Simulation summary

GaN(0001), with three F for every four top Ga atoms, recoil ejection of F from the surface, kick along the outward normal to the F atom, which has 2 F-Ga bonds to the surface and lies 0.50 Å below the highest atom, 1.05 nm² cell at 0 K, one trajectory after a recoil of 6.17 eV by r²SCAN molecular dynamics → restoring force on the fluorine atom at t = 6.99 fs 2.90 eV/Å, restoring force on the fluorine atom at t = 14.96 fs 2.85 eV/Å, restoring force on the fluorine atom at t = 22.93 fs 2.22 eV/Å, restoring force on the fluorine atom at t = 34.74 fs 1.43 eV/Å, restoring force on the fluorine atom at t = 49.34 fs 0.59 eV/Å